{"formula": "ordered Hf0.25Zr0.75Al2", "sg": "R3m", "xc": "r2SCAN meta-GGA", "average Bader charge of Hf [e]": 0.83, "average Bader charge of Zr [e]": 0.94, "average Bader charge of Al [e]": -0.46}
{"formula": "Ca6N2Te3", "sg": "I4/mmm", "xc": "r²SCAN+rVV10", "average Bader charge of Ca [e]": 1.43, "average Bader charge of N [e]": -1.99, "average Bader charge of Te [e]": -1.52}
{"formula": "Y5Rh4Sn", "sg": "P4/mmm", "xc": "r2SCAN meta-GGA", "average Bader charge of Y [e]": 1.59, "average Bader charge of Rh [e]": -1.69, "average Bader charge of Sn [e]": -1.19}
{"formula": "SnSi23", "sg": "Pm-3n", "xc": "r2SCAN meta-GGA", "average Bader charge of Sn [e]": 0.50, "average Bader charge of Si [e]": -0.02}
{"formula": "BaCd2AsP", "sg": "P3m1", "xc": "r²SCAN+rVV10", "average Bader charge of Ba [e]": 1.34, "average Bader charge of Cd [e]": 0.52, "average Bader charge of As [e]": -1.15, "average Bader charge of P [e]": -1.22}
{"formula": "Rb2ThI4Br2", "sg": "C2/m", "xc": "r²SCAN+rVV10", "average Bader charge of Rb [e]": 0.87, "average Bader charge of Th [e]": 2.30, "average Bader charge of I [e]": -0.66, "average Bader charge of Br [e]": -0.69}
{"formula": "K2Ca3Si3O10", "sg": "P-1", "xc": "r2SCAN meta-GGA", "average Bader charge of K [e]": 0.84, "average Bader charge of Ca [e]": 1.62, "average Bader charge of Si [e]": 3.31, "average Bader charge of O [e]": -1.65}
{"formula": "Y3GeO5(OH)3", "sg": "P21/m", "xc": "r2SCAN meta-GGA", "average Bader charge of Y [e]": 2.28, "average Bader charge of Ge [e]": 2.47, "average Bader charge of O [e]": -1.38, "average Bader charge of H [e]": 0.59}
{"formula": "wurtzite-stannite Cu2CdSnS4", "xc": "r2SCAN meta-GGA", "average Bader charge of Cu [e]": 0.54, "average Bader charge of Cd [e]": 0.93, "average Bader charge of Sn [e]": 1.52, "average Bader charge of S [e]": -0.88}
{"formula": "K3PaTe8", "sg": "I-42m", "xc": "r²SCAN+rVV10", "average Bader charge of K [e]": 0.83, "average Bader charge of Pa [e]": 1.85, "average Bader charge of Te [e]": -0.54}
{"formula": "CrPSe3", "sg": "P-1", "xc": "r²SCAN+rVV10", "average Bader charge of Cr [e]": 1.22, "average Bader charge of P [e]": 0.37, "average Bader charge of Se [e]": -0.53}
{"formula": "Ta4Co4Si7", "sg": "I4/mmm", "xc": "r2SCAN meta-GGA", "average Bader charge of Ta [e]": 1.07, "average Bader charge of Co [e]": -0.73, "average Bader charge of Si [e]": -0.20}